Calculated properties

Within rev-vdW-DF2, Bi2SnTe4 (R-3m) is found to have a net magnetization of 0.00 Bohr magnetons per atom.
Within HSE06+D3, PbS2 (P42/nmc) is found to have an average volume per atom of 25.5 Å³ per atom.